DFT results

rubidium hexafluorotitanate(IV) (space group P63mc), hole-type charge carriers | HSE06 + spin-orbit coupling (remark: The holes are so heavy that they may hop rather than move in bands, which the calculation assumes) | thermopower S with 1e+18 carriers/cm³ at 300 K: 860 uV/K | thermopower S with 1e+19 carriers/cm³ at 300 K: 662 uV/K | thermopower S with 1e+20 carriers/cm³ at 300 K: 464 uV/K | thermopower S with 1e+21 carriers/cm³ at 300 K: 267 uV/K
silver titanium selenide (Ag4TiSe4) (space group I-42m), conduction-band electrons | HSE06 + spin-orbit coupling | thermopower S with 1e+18 carriers/cm³ at 300 K: -607 uV/K | thermopower S with 1e+19 carriers/cm³ at 300 K: -410 uV/K | thermopower S with 1e+20 carriers/cm³ at 300 K: -219 uV/K | thermopower S with 1e+21 carriers/cm³ at 300 K: -56 uV/K